Simulation summary

compound, space group, system, functional, result
TaMoS₂Te₂, "Pm, no. 6", -, rVV10, volume 23.6 Å^3/atom
K₂CdN₁₂, "C2/m, no. 12", "neutral interstitial cadmium (Cdᵢ), 45-atom cell", DFT-PBEsol, largest displacement of a host atom 2.131 Å